Computed values

HO–Si–S–Si(O)–OH dimers; VASP (PBE, initial state); ΔBE(O 1s) 0.04 eV; Si 2p CLS (left atom) 1.01 eV; shift in 2p binding energy of the Si atom on the right 0.78 eV
F–Si(O)–Si(O)–H dimers at −1% strain; VASP (PBE, initial state); ΔBE(O 1s) -0.35 eV; Si 2p CLS (left atom) 0.74 eV
+1% strained F-Si(O)-O-Si-CH3 dimer; Quantum ESPRESSO (PBE, equivalent core); ΔBE(O 1s) -0.43 eV; Si 2p CLS (left atom) 2.41 eV; shift in 2p binding energy of the Si atom on the right 1.18 eV
oxygen-bridged dimer H2N–Si–O–Si(NH)–NH2; VASP (PBE, half hole); ΔBE(O 1s) -0.66 eV; shift in 2p binding energy of the Si atom on the right 1.71 eV
O-bridged dimer H2N-Si-O-Si-H (ε = +1.5%); r2SCAN ΔSCF with a full core hole; ΔBE(O 1s) -0.80 eV; ΔBE(N 1s) -0.13 eV; Si 2p CLS (left atom) 1.34 eV; shift in 2p binding energy of the Si atom on the right 1.19 eV
surface of H3CO–Si(CH2)–O–Si(O)(O)–F dimers strained by +2%; VASP (PBE, initial state); ΔBE(O 1s) -0.43 eV; shift in 2p binding energy of the Si atom on the right 1.91 eV
H3CO–Si–CH2–Si(O)–NH2 surface dimer under +0.2% strain; r2SCAN ΔSCF with a full core hole; ΔBE(O 1s) 0.10 eV; ΔBE(N 1s) 0.12 eV; Si 2p CLS (left atom) 1.21 eV; shift in 2p binding energy of the Si atom on the right 1.35 eV
surface with HO–Si(NH)–S–Si–OH dimers under +0.5% strain; VASP (PBE, initial state); ΔBE(O 1s) 0.21 eV; Si 2p CLS (left atom) 0.66 eV; shift in 2p binding energy of the Si atom on the right 0.83 eV
H3C–Si–Si(O)–Br dimers at +1.5% strain; VASP (PBE, half hole); ΔBE(O 1s) -1.64 eV; Si 2p CLS (left atom) 0.07 eV
surface with HO–Si(CH2)–O–Si–CCH dimers under +2% strain; r2SCAN ΔSCF with a full core hole; ΔBE(O 1s) 0.32 eV; shift in 2p binding energy of the Si atom on the right 1.43 eV
H3C–Si(O)(O)–O–Si(O)(O)–NH2 surface dimer at +0.5% strain; VASP (PBE, initial state); ΔBE(O 1s) -0.21 eV; shift in 2p binding energy of the Si atom on the right 1.19 eV
HO–Si(O)(O)–O–Si–CH3 dimers at +0.5% strain; Quantum ESPRESSO (PBE, equivalent core); ΔBE(O 1s) 1.00 eV; shift in 2p binding energy of the Si atom on the right 1.33 eV
Si–NH–Si dimer bearing NC on the left Si atom and OH on the right; Quantum ESPRESSO (PBE, equivalent core); ΔBE(O 1s) -0.04 eV; ΔBE(N 1s) -1.05 eV; Si 2p CLS (left atom) 1.37 eV; shift in 2p binding energy of the Si atom on the right 1.35 eV
H3CO-Si(O)(O)-Si-CH3 dimer structure at ε = +2%; VASP (PBE, half hole); ΔBE(O 1s) 0.52 eV; Si 2p CLS (left atom) 2.63 eV
NC–Si–O–Si(O)(O)–OH dimers; VASP (PBE, half hole); ΔBE(O 1s) -0.41 eV; shift in 2p binding energy of the Si atom on the right 3.35 eV
surface with H3C–Si(O)(O)–O–Si–CH3 dimers under +1% strain; VASP (PBE, initial state); ΔBE(O 1s) -0.41 eV; Si 2p CLS (left atom) 1.41 eV; shift in 2p binding energy of the Si atom on the right 0.42 eV